First-principles data

Formula  System  Theory  Remark  lg of the uptake rate on surface-oxidised Mo relative to that on SiO2, at 150 °C
amorphous MoO3 surface (4.1 OH nm⁻²) representing the native oxide on Mo relative to the amorphous SiO2 surface (4.1 OH nm⁻²)  initial uptake of HfCl4 after the inhibitor trimethoxy(propyl)silane (100 Pa; a full layer wherever it stays), precursor at 10 Pa  transition-state theory on ωB97M-V//r2SCAN+rVV10 (no better than guessing on published processes)  r2SCAN+rVV10 missed its lab check on sticking probabilities; first steps on ideal surfaces, not a film's selectivity; one patch of a glass that a learned potential made; the slab has a lower form; this approach missed its lab check on selectivity; uptake on oxidised Mo is rough  -0.2